(111)-oriented La$_{5}$Al$_{3}$Ti$_{3}$O$_{18}$ surface (C2/m) / DFT-r2SCAN / surface energy per unit area: 1.4 J m-2
RbBa2Sr2Ca2H5S4 (C2/m), (11-2) surface / DFT-r2SCAN / surface energy per unit area: 0.4 J m-2
KGaSe2 (C2/c), (110) surface / r²SCAN+rVV10 / surface energy per unit area: 0.4 J m-2
Sc2InN (P63/mmc), (10-11) surface / DFT-PBEsol / surface energy per unit area: 1.4 J m-2